Calculated properties

At the PBEsol level, monoclinic cobalt indium antimonide Co2InSb in C2/m (remark: doubtful) shows a formation energy of -0.04 eV per atom.
In experiments on MgGeO3 (phase not stated), the formation enthalpy is -1208.3 kJ/mol (298 K). According to LDA, MgGeO3 ilmenite (remark: doubtful: it includes the strain energy of another functional's geometry) has a formation energy of -2.47 eV per atom.
At the PW91 level, orthorhombic NbWMoVO8 in Pmmm (remark: doubtful: it includes the strain energy of another functional's geometry) shows a formation energy of -2.18 eV per atom.
At the PET-OMAD-S+D3(BJ) (machine-learned potential) level, trigonal indium gallium aluminum antimonide InGaAlSb3 in P3m1 shows a formation energy of -0.01 eV per atom.
According to r²SCAN+D4, a nanosheet of In2TeSe (remark: doubtful: it includes the strain energy of another functional's geometry) has a formation energy of -0.51 eV per atom.
At the LDA level, a sheet of In4Ga4SeS3Te4 (remark: doubtful: it includes the strain energy of another functional's geometry) shows a formation energy of -0.40 eV per atom.
At the PBE level, tetragonal niobium phosphide NbP in I4_1md shows a formation energy of -1.05 eV per atom.
According to PBEsol, rhombohedral YLa2H6F3 in R-3m has a formation energy of -1.66 eV per atom.